Computed values

We ran r2SCAN+rVV10 on trigonal Be2MgP2 (P-3m1) and found that its formation energy from the elements is -0.58 eV per atom.
We ran r2SCAN+D4 on tetragonal ordered Ga0.5Al0.5Cl2 (P4/n) and found that its frequency of the lowest Γ-point optical mode is 27 1/cm and its highest optical phonon frequency for q → 0 including the nonanalytic term is 516 1/cm.